DFT results

formula & functional & result \\
\hline
B-doped a-Ti$_{0.50}$Si$_{0.50}$/Si contact sample 14 (dopant on Si site 4, layer 2, coordination: 3 Ti + 3 Si) & r2SCAN meta-GGA & dopant-induced volume change ΔV -10.5 Å³; energy retained once the dopant has been removed 0.00040 eV; absolute residual volume change after dopant removal 0.31 Å³ \\
As hopping along Si⁰-Si³⁺-O at a Si(001)/SiO2 interface, model B (entry 5: Si-Si 2.34 Å, Si-O-Si 137°) at +0.4% strain & HSE06 hybrid DFT & total-energy change for the migration step 1.92 eV \\